1. Si-rich a-SiN:H with 13 at.% H (Si52N56H16 model), reaction Si-Si + NH3 → Si-NH2 + H-Si of one molecule with one Si-Si bond, at one 2.6 Å bond picked for a low transition state, with the attacked Si bonded to 2 N and 2 Si, and the leaving Si to 1 N and 3 Si at angles of 109°, 112° and 126° to the bond, with the molecule beside it, before it reacts: r²SCAN+rVV10 (remark: the glass is a bond-switching model) distance between the attacked and leaving Si atoms 2.62 Å, Si–N_mol distance at the attacked Si 2.13 Å, N–H distance (N from the molecule, H the transferred atom) 1.02 Å, internuclear distance r from the migrating H to the leaving-group Si 2.93 Å